Computed values

AlH(CH3)2Cl adsorbed on the Al/Cu-terminated (001) surface of η2-CuAl, indexed with b < c < a
functional: rev-vdW-DF2
shortest Cl-Al distance (adsorbate Cl, surface Al): 2.36 Å
shortest H-Al distance (adsorbate H, surface Al): 1.70 Å
length of the Al–C bond in the adsorbed state: 1.96 Å
length of the Al–Cl bond in the adsorbed state: 2.33 Å
length of the Al–H bond in the adsorbed state: 1.70 Å